According to r²SCAN+rVV10, a single CO molecule on suspended graphene with one H-terminated nanopore (one six-atom ring missing, one H on each of 6 rim atoms) (in its physisorption well) has a distance of its centre of mass from the sheet's mid-plane of 2.77 Å, a lateral distance of its centre of mass from the defect's centre of 0.68 Å, an angle between the line from the molecule's O to its C and the normal that points away from the sheet of 154 degrees, a Bader charge of the molecule of 0.00 e, a shortest distance from the molecule's C to the sheet's H of 2.79 Å and a shortest distance from the molecule's C to the sheet's C of 3.43 Å.